compound; symmetry; case; functional; remark; substitution energy E_sub [eV]
VNb4TaC3; P3m1; nitrogen-on-carbon substitution (next to 3 Nb and 3 V), 1 in 12; r2SCAN; -; -1.26
ordered SnS1.25Se0.25Te0.5; Pm; bromine-on-sulfur substitution (site 5 of 5), 1 in 10; r²SCAN+D3(BJ); -; -0.22
MgAgCuIn; F-43m; Au substituting for In, 1 in 8; PBEsol; doubtful; -0.54
Tl2LiSbCl6; C2/m; titanium-on-antimony substitution, 1 in 4; MACE-MPA-0 (machine-learned potential); -; -3.09
Zn2CdTe3; Cc; copper-on-cadmium substitution, 1 in 6; HSE06; doubtful: it includes the strain energy of another functional's geometry; 1.53
InZnLaCa; F-43m; cadmium-on-indium substitution, 1 in 8; r2SCAN; -; 0.47
Al3Ga2In2Sb7; Imm2; zinc-on-aluminum substitution (site 1 of 2), 1 in 6; SevenNet-0+D3(BJ) (machine-learned potential); -; 0.10
Ti2WZr2C5; R3m; phosphorus-on-carbon substitution (next to 3 Ti and 3 W), 1 in 20; HSE06; -; -0.07